Compound & System & Functional & Remark & Trap depth below EC of the (+2/0) level, with the energetically preferred site taken for each charge [eV] \\
\hline
oxygen vacancy, low-density amorphous InGaZnO₄, 4.75 g/cc & 168-atom sample no. 5 & HSE06 (relaxed in HSE06) & a learned potential made the glass; not checked against measurements; the RPA puts such levels lower in energy & 0.25 \\